r2SCAN+rVV10 run on (110)-oriented PtHg surface in No. 123, 8.4 Å thick film finished: calculated band gap = 0.00 eV
r2SCAN meta-GGA run on CaPd3Au2 in No. 191, Pt_Pd center, dopant: Pt, 16.7% finished: D(E) averaged from about 0.4 eV below to about 0.4 eV above EF = 0.504 states/eV per atom
MACE-MPA-0 (machine-learned potential) run on YMnCo4 in No. 216, Fe_Mn center, 1/4 substitution finished: substitution energy E_sub = 0.22 eV
PET-OMat-S (machine-learned potential) run on Ba4Se2IBr in P2/m, Te substituting for Se (site 2 of 2), 1 in 8 finished: substitution energy E_sub = 0.64 eV
optB88-vdW run on W4MoS10 in R3m finished: calculated largest gap near EF = 0.810 eV, calculated energy separation between the highest filled and lowest empty states = 0.810 eV
DFT (PBEsol) run on Ti2TaRh3 in No. 123 (remark: without LO-TO splitting) finished: maximum zone-center phonon frequency (no LO-TO splitting) = 284 cm⁻¹
HSE06 hybrid DFT run on YMn2Si2 in No. 139 finished: net magnetization = 1.36 Bohr magnetons per atom
r2SCAN meta-GGA run on Ta2W3Mo2 in No. 166 finished: ΔEf = -0.13 eV per atom
HSE06 hybrid DFT run on Mg2FeTaO6 in No. 146 (remark: not the ground state) finished: calculated largest gap near EF = 3.776 eV, calculated energy separation between the highest filled and lowest empty states = 3.776 eV, maximum site-projected spin moment = 4.121 Bohr magnetons
r2SCAN meta-GGA run on CoCu4Al5 in C2/m, (100) surface, 5.0 Å film finished: mean nearest-neighbor separation = 2.373 angstrom, separation of the film's two opposite outermost atomic planes = 4.534 angstrom, shortest interatomic contact = 2.267 angstrom
HSE06 hybrid DFT run on (010)-oriented Ta2Mo2C3 surface in No. 12, 6.2 Å thick film finished: D(E) averaged from about 0.2 eV below to about 0.2 eV above EF = 0.435 states/eV per atom
HSE06 hybrid DFT run on Pb3SnS3Se in No. 160, neutral S_Se center, 32-atom simulation cell (remark: doubtful: the cells may differ in a second way, such as a distortion that only some of them made, so their differences needn't come from the stated change) finished: calculated largest gap near EF = 0.641 eV, calculated energy separation between the highest filled and lowest empty states = 0.641 eV
DFT (PBEsol) run on (110)-oriented Ti2TaFe surface in No. 123, 6.3 Å thick film finished: D(E) averaged from about 0.2 eV below to about 0.2 eV above EF = 0.921 states/eV per atom
optPBE-vdW run on Sr2CrN3 in No. 2, Ba_Sr center (site 1 of 2), 1/12 substitution finished: calculated energy separation between the highest filled and lowest empty states = 0.751 eV
r2SCAN+rVV10 run on InGa3Se4, neutral V_In center in a sheet, 32-atom simulation cell finished: net μ_spin per cell = 0.991 Bohr magnetons, maximum site-projected spin moment = 0.197 Bohr magnetons
r2SCAN meta-GGA run on VTaC2 in No. 143, Nb_Ta center (site 3 of 3), 1/9 substitution finished: substitution energy E_sub = 0.12 eV
HSE06 hybrid DFT run on (110)-oriented Ba4Bi2S surface in No. 12, 8.9 Å thick film finished: calculated band gap = 1.08 eV
DFT (PBEsol) run on Co4Ni2Pt3Cu in No. 8 finished: average distance from Ni to its 12 nearest neighbors = 2.593 angstrom, average distance from Pt to its 12 nearest neighbors = 2.619 angstrom
OFR2 run on Sr3MgCd3La in No. 139 (remark: doubtful: it includes the strain energy of another functional's geometry) finished: ΔEf = -0.25 eV per atom
WC run on W6Mo in No. 139 finished: D(E) averaged from about 0.2 eV below to about 0.2 eV above EF = 0.498 states/eV per atom
DFT (PBEsol) run on Ti2CAs in No. 166, vanadium-for-Ti substitution, 1/14 substitution finished: substitution energy E_sub = 0.70 eV
EAM (force field) run on PdAu3Al in C2/m (remark: without LO-TO splitting) finished: maximum zone-center phonon frequency (no LO-TO splitting) = 244 cm⁻¹
DFT (PBEsol) run on FeBiO4 in No. 65 (remark: doubtful) finished: Hill shear modulus = 67.06 GPa, VRH-averaged elastic modulus E = 174.8 GPa, Hill-averaged Poisson ratio = 0.304, polycrystalline longitudinal sound velocity = 5.564 km s⁻¹, aggregate shear-wave velocity VS = 2.954 km s⁻¹, θD from the mean sound velocity = 431.2 K
HISS run on Sc2NiGa, (110) slab, approximately 9 Å thick, indexed in the unit cell of the ordered structure finished: calculated band gap = 0.00 eV